r2SCAN+rVV10 gives Ta7Se12 in C2/m, no. 12 a computed VBM–CBM gap of 0.0 eV.

HSE predicts that Co3B7O13Br in F222 has a computed VBM–CBM gap of 4.8 eV.

r2SCAN+rVV10 predicts that Cs3U3SnSe8 in R-3m, no. 166 has a computed VBM–CBM gap of 0.0 eV.

HSE gives C6H4ClCu2N5 in Cc, no. 9 a computed VBM–CBM gap of 2.4 eV.

In the lab, Mg2Ge (antifluorite, Fm-3m) shows a band gap of 0.54 eV (298 K, indirect). HSE predicts that magnesium germanide in P-62m, no. 189 has a computed VBM–CBM gap of 0.0 eV.

HSE gives PbAl2Ti2O8 in P-3 a computed VBM–CBM gap of 5.7 eV.

r2SCAN+rVV10 predicts that NpSeBr9 in P21/m, no. 11 has a computed VBM–CBM gap of 0.8 eV.

r²SCAN gives Sr6PtCu in P-31c, no. 163 a computed VBM–CBM gap of 0.0 eV.